{"formula": "elemental silicon-I", "case": "complex of a tin substitutional and an indium substitutional, charge 0, spin 1/2, about C3v symmetry, nucleus: Si with 4 Si at 2.34 to 2.36 Å, 6.14 Å from the atom with the most spin, mean of 3 alike", "xc": "r²SCAN on HSE06 geometries", "remark": "the isotropic part lacks core polarization", "isotropic ²⁹Si hyperfine coupling a [MHz]": -10.3, "axial ²⁹Si hyperfine coupling b (A∥ = a + 2b) [MHz]": -3.73}